| Compound | Space group | System | Method | Result |
|---|---|---|---|---|
| Cu2Hf2Si2AsP | P4mm | - | DFT (PBEsol) | frequency of the lowest Γ-point optical mode (negative values denote imaginary frequencies) 86.40 cm^-1; phonon-limited in-plane resistivity ρab at 300 K 12.36 uOhm cm; phonon-limited resistivity along the c axis at 300 K 41.95 uOhm cm; EPC constant λ 0.171; conduction-electron mean free path at 300 K 19.21 nm |
| Pd2PtAg | P4/mmm | - | HSE06 hybrid DFT | frequency of the lowest Γ-point optical mode (negative values denote imaginary frequencies) 78.76 cm^-1 |
| Hg3BeS4 | I-42m | - | r2SCAN meta-GGA | frequency of the lowest Γ-point optical mode (negative values denote imaginary frequencies) 27.54 cm^-1 |
| Bi2TiZr3As2 | P3m1 | with the lattice vectors of Zr3TiBi2P2 | PET-OMat-S (machine-learned potential) | frequency of the lowest Γ-point optical mode (negative values denote imaginary frequencies) 71.10 cm^-1 |
| RuAgZn2 | P4/mmm | - | DFT (PBEsol) | frequency of the lowest Γ-point optical mode (negative values denote imaginary frequencies) 104.8 cm^-1; phonon-limited in-plane resistivity ρab at 300 K 5.065 uOhm cm; phonon-limited resistivity along the c axis at 300 K 11.30 uOhm cm; EPC constant λ 0.116; conduction-electron mean free path at 300 K 22.68 nm |
| Co3Mo | Pm-3m | - | DFT-LDA | frequency of the lowest Γ-point optical mode (negative values denote imaginary frequencies) 177.5 cm^-1 |
| lead(II) chloride | P21/m | - | HSE06 hybrid DFT | frequency of the lowest Γ-point optical mode (negative values denote imaginary frequencies) 35.55 cm^-1 |
| rhombohedral bismuth | R-3m | biaxially strained by -0.8% in the (11-20) plane | DFT-LDA | frequency of the lowest Γ-point optical mode (negative values denote imaginary frequencies) 60.73 cm^-1 |